First-principles data

crystal	space group	functional	result
MnMoTeO₆	P2₁2₁2, no. 18	r²SCAN+U+rVV10	lowest optical vibration 53 cm⁻¹
monoclinic FeAsO4	P21/c	r²SCAN+U	lowest optical vibration 85 cm⁻¹
Ba₅Nb₃O₁₃	P6₃/m, no. 176	r2SCAN meta-GGA	lowest optical vibration 28 cm⁻¹
TaWO₅	P1̄, no. 2	r²SCAN+U	lowest optical vibration 75 cm⁻¹
double perovskite Ba2MnMoO6	Fm-3m	r²SCAN+U	lowest optical vibration 89 cm⁻¹
Gd₃AsO₇	Pnma, no. 62	r2SCAN meta-GGA	lowest optical vibration 55 cm⁻¹
Ca₂MnTiO₅	Ima2, no. 46	r²SCAN+U	lowest optical vibration 15 cm⁻¹
SiSe	Cmc2₁, no. 36	r²SCAN+D4	lowest optical vibration 59 cm⁻¹; highest vibration at Γ, with the longitudinal shift 527 cm⁻¹; total width of the hyperbolic ranges 64.1 cm⁻¹; lowest polar vibration 59 cm⁻¹
MgB2O4	Pbcn	r²SCAN+rVV10	lowest optical vibration 90 cm⁻¹; highest vibration at Γ, with the longitudinal shift 1609 cm⁻¹; total width of the hyperbolic ranges 683 cm⁻¹; lowest polar vibration 90 cm⁻¹
ScSbTe₃	Pnma, no. 62	r²SCAN+rVV10	lowest optical vibration 22 cm⁻¹; highest vibration at Γ, with the longitudinal shift 258 cm⁻¹
β-Fe₂Mo₃O₁₂	-	r²SCAN+U	lowest optical vibration 17 cm⁻¹